{"compound": "sudburyite (PdSb)", "system": "(101̄0)-oriented surface", "method": "DFT (PBEsol)", "surface energy [J/m2]": 0.84}
{"compound": "Dy2CO", "space_group": "C2/c", "system": "(24-1) surface", "method": "r2SCAN meta-GGA", "surface energy [J/m2]": 1.09}
{"compound": "ordered AlTe₀.₇₅S₀.₂₅", "space_group": "P6₃mc", "method": "TASK", "calculated excess of the least direct gap over the band gap in TASK [eV]": 0.75}
{"compound": "Y6MnTe2", "space_group": "P-62m", "method": "r2SCAN meta-GGA", "volume [Å³/atom]": 27.9}
{"compound": "ScSiH", "space_group": "Cmcm", "method": "r2SCAN meta-GGA", "bulk modulus [GPa]": 100}
{"compound": "MgRb₂SiTe₄", "space_group": "I4̄2m", "method": "r2SCAN meta-GGA", "density [g/cm³]": 4.29, "energy above competing phases [meV/atom]": -6, "cohesive energy [eV/atom]": 3.01}
{"compound": "Al₃RhCa₂", "space_group": "P6₃/mmc", "method": "linear response in r²SCAN", "electron-phonon coupling λ in r2SCAN, with any correction for spin-orbit coupling": 0.36}
{"compound": "InLaS₃", "space_group": "Pnma", "method": "r²SCAN+rVV10", "bulk modulus [GPa]": 84}